Computed values

Within r2SCAN+SOC, Ta2NbWMo2 [Cmm2, #35] is found to have an average DOS within approximately ±0.2 eV of the Fermi level of 0.687 states/eV per atom.

Pb3Si5 [P3m1, #156] (+3% shear strain between [11-20] and [1-100]) was studied in rev-vdW-DF2, where its average DOS within approximately ±0.2 eV of the Fermi level equals 0.265 states/eV per atom, its total energy per atom referenced to zero strain equals 2.139 meV/atom and its shear stress τ equals 0.711 GPa.

PdNiGe2 [Pmc21, #26] (-1.5% biaxial strain in the (001) plane) was studied in WC, where its average DOS within approximately ±0.2 eV of the Fermi level equals 0.308 states/eV per atom.

TiSi [Cmmm, #65] (-2.4% uniaxial strain along [001]) was studied in PBE, where its average DOS within approximately ±0.2 eV of the Fermi level equals 0.621 states/eV per atom, its average band velocity magnitude at EF equals 4.303 10⁵ m/s, its total energy per atom referenced to zero strain equals 4.365 meV/atom and its uniaxial stress (+ tensile, − compressive) equals -3.870 GPa.